[r²SCAN+rVV10] CuZn(110)/NiGe(111): work of separation = 2.30 J/m², work of adhesion (at most twice the metal's surface energy) = 2.30 J/m², contact angle = 65 degrees, spacing = 1.95 Å
[r²SCAN+rVV10] cubic MgRh2O4(111) with a rhombohedral Ti5Al2C3(0001) overlayer (remark: this method failed a lab check: work of separation): work of separation = 4.51 J/m²